First-principles data

N diffusion along the Σ11 (113)[1-10] symmetric tilt grain boundary in fcc Ir / r2SCAN meta-GGA (remark: this method missed its lab check) / nitrogen interstitial migration energy in the [11̄0] direction 1.25 eV / nitrogen interstitial migration energy in the [332̄] direction 1.54 eV